* copper (Cu) (Fm-3m), Co solute atom at the (111) surface, Co adatom bound to the {100}-microfaceted (A) step of unreconstructed (557), terrace width 12.4 Å, Co spacing 7.6 Å along the step: DFT (PBEsol) atomic magnetic moment of cobalt 1.8 μ_B
* trinickel silicide (Ni3Si) (Pm-3m), Co diffusion via vacancies, on the Ni sublattice, in a pair with one Ni vacancy: RPBE on r²SCAN geometries magnetic moment of the cobalt atom in the minimum-energy configuration 0 μ_B